We ran r2SCAN meta-GGA on a single N-for-O substitution in an amorphous InGaZnO₄ model obtained by cooling at 270 K ps⁻¹ (threefold O site in the pristine host, with Ga at 1.82 Å and In at 2.13 and 2.18 Å) (remark: a learned potential made the glass; not checked against measurements, and a related check on crystals missed; the RPA puts such levels lower in energy; one site in one model) and found that its E_c − ε(1+/1-) is 0.53 eV.